{"compound": "CeCuFrTe3", "space_group": "Cmcm", "method": "r²SCAN+rVV10", "calculated Eg [eV]": 0.56}
{"compound": "C38H38O2", "space_group": "P-1", "method": "r²SCAN+rVV10 shifted to the HSE06 gap", "calculated absorption onset relative to the band gap [eV]": 0.04, "direct optical absorption onset E_onset at 10 μm⁻¹ [eV]": 1.99}
{"compound": "FeO3Sr2", "space_group": "Immm", "method": "r²SCAN+U", "main component Vzz of the EFG tensor at Sr [×10²¹ V/m²]": 0.60, "strontium electric field gradient (EFG) asymmetry parameter": 0.86, "modulus of the strontium nuclear quadrupole coupling e²Qq/h [MHz]": 4.45, "position of the highest-frequency peak in the strontium NQR spectrum [MHz]": 0.696, "main component Vzz of the EFG tensor at Fe [×10²¹ V/m²]": 5.22, "iron electric field gradient (EFG) asymmetry parameter": 0.17}
{"compound": "RuSb6Sn", "space_group": "C2/m", "method": "r²SCAN+rVV10", "mean atomic volume [A^3/atom]": 28.6}